First-principles data

According to TPSS, HfSnSi2O8 (Fmm2) (remark: doubtful: it includes the strain energy of another functional's geometry) has an energy of mixing from HfSiO4 and SnSiO4 in the Fmmm structure of -12.60 meV/atom.